Computed values

Q: What does r2SCAN+rVV10 give for monoclinic NiRhSe₄ in P2/m?
A: The interlayer distance in the bulk crystal is 4.98 Å and the shortest interlayer contact distance d_min is 3.15 Å.

Q: What does r2SCAN+rVV10 give for monoclinic antimony monophosphide in C2/m?
A: The interlayer distance in the bulk crystal is 5.48 Å and the shortest interlayer contact distance d_min is 3.69 Å.

Q: What does r2SCAN+rVV10 give for monoclinic CuNb₂Se₆ in C2/m?
A: The interlayer distance in the bulk crystal is 6.26 Å and the shortest interlayer contact distance d_min is 3.58 Å.

Q: What does r2SCAN+rVV10 give for monoclinic platinous nitrate in P2₁/c?
A: The interlayer distance in the bulk crystal is 4.50 Å and the shortest interlayer contact distance d_min is 2.74 Å.

Q: What does r2SCAN+rVV10 give for monoclinic KNpI₆ in C2/m?
A: The interlayer distance in the bulk crystal is 6.08 Å and the shortest interlayer contact distance d_min is 4.03 Å.

Task: estimate the r2SCAN+rVV10 result for LiGa(NH2)4 in P21/c.
Answer: interlayer distance in the bulk crystal 6.01 Å and shortest interlayer contact distance d_min 2.16 Å

Task: estimate the r2SCAN+rVV10 result for Sr2NiIrGe2 in Ibam.
Answer: interlayer distance in the bulk crystal 8.80 Å and shortest interlayer contact distance d_min 4.45 Å

Task: estimate the r2SCAN+rVV10 result for orthorhombic Dy₂S₂IBr in Pmm2.
Answer: interlayer distance in the bulk crystal 8.57 Å and shortest interlayer contact distance d_min 4.02 Å

Task: estimate the r2SCAN+rVV10 result for monoclinic AgSnAsSe₃ in P2₁/m.
Answer: interlayer distance in the bulk crystal 8.04 Å and shortest interlayer contact distance d_min 2.95 Å

Q: What does r2SCAN+rVV10 give for AsP in C2/m?
A: The interlayer distance in the bulk crystal is 5.45 Å and the shortest interlayer contact distance d_min is 3.67 Å.

Task: estimate the r2SCAN+rVV10 result for Ba4Sr5Au2 in P2/m.
Answer: interlayer distance in the bulk crystal 17.62 Å and shortest interlayer contact distance d_min 4.47 Å

Q: What does r2SCAN+rVV10 give for Er(OH)2Cl in P21/m?
A: The interlayer distance in the bulk crystal is 6.28 Å and the shortest interlayer contact distance d_min is 2.45 Å.